DFT results

r2SCAN+rVV10 predicts that the (001) CoCu5Y6 surface (No. 71) (21.6 Å thin film) (remark: doubtful: it includes the strain energy of another functional's geometry) has a surface energy of 1.30 J/m2.

HISS predicts that the (101) surface of Rh2NiAl3 (P4/mmm) (11.2 Å film) (remark: doubtful: it includes the strain energy of another functional's geometry) has a surface energy of 2.59 J/m2.

PET-MAD-S 1.6 (machine-learned potential) predicts that the (100) Au2RhY surface (No. 119) (6.2 Å thin film) has a surface energy of 1.39 J/m2.

PBEsol+D3(BJ)-ATM gives the (11-20) Cu2P2U surface (No. 164) (3.8 Å thin film) (remark: doubtful: it includes the strain energy of another functional's geometry) a surface energy of 1.84 J/m2.

MACE-MPA-0 (machine-learned potential) gives the (10-10) PtSc3Si2Zn3 surface (No. 189) (16.9 Å thin film) a surface energy of 1.50 J/m2.

PBEsol predicts that the (100) AlMg2Rh2 surface (No. 127) (12.6 Å thin film) has a surface energy of 1.97 J/m2.

r2SCAN gives the (110) AlCoMn2 surface (No. 99) (6.0 Å thin film) a surface energy of 1.71 J/m2.

LDA gives the (001) surface of Cu4Al (P21/m) (12.7 Å film) (remark: doubtful: it includes the strain energy of another functional's geometry) a surface energy of 2.15 J/m2.

PBEsol gives the (100) surface plane of cerium gallate (CeGaO3) (No. 62) (8.2 Å thin film) a surface energy of 1.07 J/m2.

PBEsol predicts that the (11-20) Sc2SeTe surface (No. 187) (5.8 Å thin film) has a surface energy of 0.92 J/m2.

r2SCAN+SOC gives the (10-10) Al6La2Zn3 surface (No. 189) (13.4 Å thin film) a surface energy of 1.35 J/m2.

HSE06 gives the (100) AsCa2H surface (No. 129) (4.4 Å thin film) a surface energy of 0.49 J/m2.

HSE06 predicts that the (010) surface of Ti6WIr5 (Cmmm) (19.3 Å film) (remark: doubtful: it includes the strain energy of another functional's geometry) has a surface energy of 2.06 J/m2.

r2SCAN gives the (001) CuIn2La surface (No. 63) (10.9 Å thin film) a surface energy of 1.03 J/m2.

r2SCAN+SOC predicts that the (010) surface of Y4SnTe4 (C2/m) (8.6 Å film) (remark: doubtful: it includes the strain energy of another functional's geometry) has a surface energy of 0.79 J/m2.

r2SCAN gives the (100) Ag2BBaSe4 surface (No. 121) (6.8 Å thin film) a surface energy of 0.43 J/m2.

PBEsol+SOC predicts that the (100) Co3Mn4Rh surface (No. 139) (4.0 Å thin film) (remark: doubtful: it includes the strain energy of another functional's geometry) has a surface energy of 2.81 J/m2.

r2SCAN gives the (110) FLa2NSe surface (No. 12) (15.1 Å thin film) a surface energy of 0.91 J/m2.

vdW-DF3-opt2 predicts that the (11-20) surface of LaIrAl2 (R3m) (8.7 Å film) (remark: doubtful: it includes the strain energy of another functional's geometry) has a surface energy of 1.38 J/m2.

PBEsol gives the (100) surface of Zn2SnGeAs4 (I-4) (11.5 Å film) a surface energy of 0.83 J/m2.

BLYP predicts that the (100) surface of YIrSi3 (I4mm) (8.3 Å film) (remark: doubtful: it includes the strain energy of another functional's geometry) has a surface energy of 0.68 J/m2.

mBEEF predicts that the (11-20) surface of In2Ga2N3As (R3m) (8.9 Å film) (remark: doubtful: it includes the strain energy of another functional's geometry) has a surface energy of 0.67 J/m2.

MACE-MPA-0 (machine-learned potential) gives the (101) CaRhSi surface (No. 129) (14.0 Å thin film) a surface energy of 1.02 J/m2.

vdW-DF2 gives the (001) Br4Cl2TiTl2 surface (No. 12) (11.7 Å thin film) (remark: doubtful: it includes the strain energy of another functional's geometry) a surface energy of 0.15 J/m2.

r2SCAN predicts that the (10-10) BaCu2In surface (No. 194) (11.7 Å thin film) has a surface energy of 0.92 J/m2.

PET-MAD-S 1.6 (machine-learned potential) gives the (001) Sb2Ti8Zn surface (No. 12) (12.7 Å thin film) a surface energy of 1.53 J/m2.

N12 predicts that the (100) S3Se2Zn5 surface (No. 44) (3.9 Å thin film) (remark: doubtful: it includes the strain energy of another functional's geometry) has a surface energy of 0.25 J/m2.

LDA predicts that the (100) Au6HfMg5 surface (No. 12) (20.9 Å thin film) (remark: doubtful: it includes the strain energy of another functional's geometry) has a surface energy of 1.03 J/m2.

PET-OMAD-S (machine-learned potential) gives the (110) surface of TiRh5Ga4 (P4/mmm) (6.2 Å film) a surface energy of 1.51 J/m2.

PBEsol gives the (11-20) As2PdY2 surface (No. 186) (6.4 Å thin film) a surface energy of 1.44 J/m2.

PET-MAD-S 1.6 (machine-learned potential) predicts that the (100) surface of TaNb5W2 (I4/mmm) (11.4 Å film) has a surface energy of 2.51 J/m2.

PBEsol predicts that the (100) surface of Mg3Ge2 (P43212) (5.3 Å film) has a surface energy of 0.75 J/m2.